{"formula": "tetragonal Al₂Ru₃Ir₅Ta₆", "sg": "I4mm", "xc": "TM", "remark": "doubtful: the cell and its end members may not have kept one structure", "excess enthalpy over a mechanical mixture of P4/mmm Ta₃Ru₄Al and P4/mmm Ta₃Ir₄Al [meV per atom]": 36.15}